{"compound": "bismuth orthoniobate (BiNbO4)", "space_group": "No. 36", "method": "r2SCAN", "mean electron mass [electron masses]": 0.90}
{"compound": "S1 Sb1 Sc2", "space_group": "No. 166", "method": "LDA", "density of states within about 0.4 eV of the Fermi level [states/eV per atom]": 0.475}